First-principles data

clean Si(001)-2×1, with its top two layers of Ge, band of the scissor of AsH2 bonded to Ge (one mode per cell) at the reacting site after the step AsH3(g) → AsH2* + H* (at the two atoms of one dimer (bare Ge and bare Ge)), slab model with a cell area of 2.4 nm² / rev-vdW-DF2 (remark: not checked against measurements; the product may have lower forms) / infrared intensity (per cell, field normal to the surface): 0.1 km/mol
gas-phase dissociation AsMe2(tBu)⁺ → AsMe2 + tBu⁺ / ωB97M-V//ωB97X-D3(BJ) (remark: not checked against measurements) / dissociation energy at 0 K: 1.39 eV
aqueous oxidation of the Si-Si bond of SiH₂(OH)-SiH₃ (a silicon cluster model) by peracetic acid with HF, 1 mol dm⁻³ preassociated etchant, 3 further water molecules treated explicitly, oxidation in more than one elementary step / r2SCAN-D4/SMD//B3LYP-D4 (remark: this method missed its lab check) / Gibbs energy of the reactant complex relative to the separated reactants (25 °C): 16.3 kJ/mol / Gibbs energy of the first transition state relative to the separated reactants (Si-O forms and H transfer, 25 °C): 55.9 kJ/mol / Gibbs energy of the intermediate relative to the separated reactants (adduct, 25 °C): 53.1 kJ/mol / Gibbs energy of the second transition state relative to the separated reactants (Si-O forms, Si-Si breaks, O-O breaks and 3 H transfers, 25 °C): 44.3 kJ/mol / Gibbs energy of the product complex relative to the separated reactants (25 °C): -511.1 kJ/mol
vacancy-compensated C-doped tetragonal HfO₂ (P42/nmc), with C on 3.12% of anion sites and vacancies on 3.12% of O sites, unstrained Hf₃₂C₂O₆₀ supercell / DFT (PBEsol) (remark: the same calculation in r2SCAN+rVV10 missed its lab check; the tetragonal cell is distorted, and is tetragonal only on average) / mean static permittivity (at fixed strain): 44.2 / lowest principal static permittivity (at fixed strain): 23.2 / middle principal static permittivity (at fixed strain): 45.7 / highest principal static permittivity (at fixed strain): 63.6
hexagonal La₂O₃(0001) surface, bare to begin with, after 7.5 O per nm² were each replaced by 2 F, in-plane supercell area: 1.20 nm2 / r2SCAN+rVV10 (remark: a rebuilt layer, which a real surface needn't reach) / shift of the vacuum level from the unmodified surface (against the potential deep in the slab): -0.22 eV
the gas-phase dissociative ionization e⁻ + SnCl2(NMe3) → SnCl2⁺ + NMe3 + 2 e⁻ / CCSD(T)//ωB97X-D3(BJ) (remark: not checked against measurements) / thermochemical threshold energy at 0 K: 11.23 eV
PtAl₂ (Fm-3m), fluorite structure, [100] tension at a constant hydrostatic pressure of 8 GPa, other stress components relaxed, stress and strain relative to the hydrostatic state / r2SCAN meta-GGA (remark: past the first instability in r2SCAN) / distance between the Al-Al neighbours that the load stretches most (at 25% tensile strain): 3.625 Å / distance between the Al-Al neighbours that the load stretches most (at 27.5% tensile strain): 3.698 Å / distance between the Al-Al neighbours that the load stretches most (at 30% tensile strain): 3.771 Å / distance between the Al-Al neighbours that the load stretches most (at 32.5% tensile strain): 3.843 Å / distance between the Al-Al neighbours that the load stretches most (at 35% tensile strain): 3.916 Å / distance between the Al-Al neighbours that the load stretches most (at 37.5% tensile strain): 3.988 Å
wurtzite ZnO(0001) surface bearing 5.6 bridging OH groups per nm², etch step *Zn + *OH + HF(g) + H2O(g) → *Zn-F + H2O(g) + H2O(g) (HF turning OH into H2O, with H2O as the proton's relay), lateral cell size: 1.08 nm² / rev-vdW-DF2//r2SCAN+rVV10 (remark: not checked against measurements; a better way to the gas may need less; a higher saddle may lie on the way; other bonds change too; the polar slab has an unscreened field; the saddle covers only a later part of the step) / overall barrier (largest rise from any state to a later one, desorption included): 2.37 eV
gas-phase protolysis Pt(CH3)3Cp + HI → Pt(CH3)3I + CpH / transition-state theory with Eckart tunneling on PW6B95-D3(BJ)//ωB97X-D3(BJ) (remark: the same calculation in ωB97M-V missed its lab check on rates) / log10 of the rate constant in cm³ molecule⁻¹ s⁻¹ (100 °C, high-pressure limit): -24.0 / log10 of the rate constant in cm³ molecule⁻¹ s⁻¹ (200 °C, high-pressure limit): -21.9 / log10 of the rate constant in cm³ molecule⁻¹ s⁻¹ (300 °C, high-pressure limit): -20.5 / log10 of the rate constant in cm³ molecule⁻¹ s⁻¹ (400 °C, high-pressure limit): -19.6
CH₃CH₂C(ads) → CH₃CHC(ads) + H(ads) on Al-terminated Ni₂Al₃(10-11) / harmonic transition-state theory on RPBE//rev-vdW-DF2 / log10 of the forward rate constant in s⁻¹ (200 °C): 1.7 / log10 of the forward rate constant in s⁻¹ (300 °C): 3.7 / log10 of the forward rate constant in s⁻¹ (400 °C): 5.1 / log10 of the backward rate constant in s⁻¹ (300 °C, per site at unit coverages): 5.8
antipolar orthorhombic (Pbca) HfO2 with Si on 3.12% of the cation sites and Ti on 3.12% of the cation sites, stress-free, one quasi-random Hf30SiTiO64 cell / HSE06 on r2SCAN+rVV10 geometries (remark: not checked against measurements) / energy relative to the polar Pca21 phase: 5.2 meV per formula unit
β-Si3N4(0001) with 6.0 Si-H and 6.0 NH per nm², etch step (*N)2(*NH)SiH + HF(g) + HF(g) → (*N)2(*NH)SiF + HF(g) + H2(g) (HF replacing H, with a second HF as the proton's relay), 1.50 nm² cell / HSE06-D3(BJ)//r2SCAN+rVV10 with a ωB97M-V cluster correction (remark: r2SCAN+rVV10 missed its lab check on barriers) / activation barrier (from the adsorbed state): 1.77 eV / transition-state energy (relative to the separated reactants): 0.90 eV / reverse barrier (from the adsorbed products): 2.85 eV